Computed values

PET-MAD-S 1.6 (machine-learned potential) run on LiF [Fm-3m], +3% uniaxial strain along [001], other dimensions held finished: strain energy per atom = 2.545 meV/atom, uniaxial stress (tension positive) = 3.156 GPa
PBEsol run on LiI [P63mc], +4.5% shear strain between [11-20] and [0001] finished: strain energy per atom = 0.859 meV/atom, shear stress τ = 0.190 GPa